crystal; case; theory; remark; ¹⁷O hyperfine coupling (Axx + Ayy + Azz)/3 [MHz]; A_dip(¹⁷O) (A∥ = A_iso + 2A_dip) [MHz]
alpha-quartz SiO2; Hf_Si-Zr_Si associate, charge -1, spin 1/2, about C1 symmetry, nucleus: O with 1 Hf at 1.92 Å and 1 Zr at 1.98 Å, 1.98 Å from the atom with the most spin; r2SCAN on HSE06 geometries; "a lower, rearranged state exists; in a test radical the isotropic part was over 25% off the all-electron value"; -8.44; -10.1